{"formula": "HfSn2S5Se", "sg": "#8", "xc": "B1WC", "remark": "doubtful: it includes the strain energy of another functional's geometry", "energy of mixing from Hf3S5Se and Sn3S5Se in the Cm structure [meV/atom]": 33.32}